DFT results

Within r²SCAN, HfZrMoRh [P4mm] (at 9 GPa) (remark: without LO-TO splitting) is found to have a highest phonon wavenumber at q = 0 (without LO–TO splitting) of 231 cm-1.
Y4ZnSi3 [P4/mmm] (on the lattice of Y4ZnGa3) was studied in HISS, where its theoretical VBM–CBM gap equals 0.00 eV.